## Ga3Au5Ba (Cmcm, No. 63)
RPBE results
ΔE_H (RPBE): 0.012 eV
DFT-RPBE CO adsorption energy: -0.19 eV
RPBE adsorption energy difference ΔE_H − ΔE_CO: 0.20 eV

## B19 RhMo (001) surface (Pmma, No. 51)
RPBE results
ΔE_H (RPBE): -0.539 eV